Crystal	Symmetry	Functional	CBM effective mass [m₀]
MoVSe4	#187	r²SCAN+rVV10	1.20